Calculated properties

monoclinic AsIr2S2Sb (space group P2_1) was studied in hybrid DFT (HSE06), where its energy of mixing from IrSbS and IrAsS in the P213 structure equals 34.62 meV/atom.